Simulation summary

Q: What does HSE06 (relaxed in HSE06) give for O interstitial in an amorphous In-Zn mixed oxide (In:Zn = 5:1 by moles of metal) (at a site where it rests at charge 0 as a peroxide ion, with O bonded to Zn at 1.98 Å, Zn at 2.05 Å, In at 2.22 Å, and O bonded to Zn at 2.01 Å, In at 2.42 Å, In at 2.44 Å, Fermi level at the conduction band minimum, against ½O2) (remark: a learned potential made the glass; not checked against measurements, and a related check on crystals missed; one site in one model; includes a lasting rearrangement of the glass)?
A: The charged-state formation energy (q = -2) is -0.35 eV.

Task: estimate the RPBE//rev-vdW-DF2 result for SiH3SiH2SiH2 on CH2CHCH2-precovered (2.9 nm⁻²) Ni-terminated δ-Ni2Si(100), b<a<c (periodic surface cell of 1.05 square nanometres) (remark: the same calculation in rev-vdW-DF2 missed its lab check on clean surfaces; the layer rearranges into a higher form than its reference, and a lower one may exist; an adsorbate has partly split).
Answer: formation energy relative to SiH4(g) and H2(g) -0.04 eV and change in adsorption energy relative to the clean surface (positive = weaker binding) 2.45 eV